DFT results

At the SevenNet-l3i5 (machine-learned potential) level, HfIr8 (space group I4/mmm) shows a G_VRH of 110.9 GPa, a Hill Young's modulus E_H of 296.7 GPa, a c11 of 464.5 GPa, a c12 of 178.1 GPa, a c13 of 260.9 GPa and a c33 of 411.7 GPa.
According to hybrid DFT (HSE06), NaAcPb2SeS3 (space group Imm2) has a computed bandgap energy of 1.75 eV.